Task: estimate the r²SCAN+U result for Rb2LiPuBr6 (P21/c).
Answer: occupation n_4p per Rb atom 6.0, centre of gravity of the occupied Rb 4p states with respect to the top of the valence band -9.95 eV, occupation n_6d per Pu atom 1.9, occupation n_5f per Pu atom 5.3, centre of gravity of the occupied Pu 5f states with respect to the top of the valence band -0.55 eV and occupation n_4p per Br atom 5.5

Q: What does r2SCAN give for LiIrCdH6 (#216)?
A: The occupation n_5d per Ir atom is 8.2, the centre of gravity of the occupied Ir 5d states with respect to the top of the valence band is -1.81 eV, the occupation n_4d per Cd atom is 10, the centre of gravity of the occupied Cd 4d states with respect to the top of the valence band is -7.06 eV, the occupation n_1s per H atom is 1.3 and the centre of gravity of the occupied H 1s states with respect to the top of the valence band is -2.97 eV.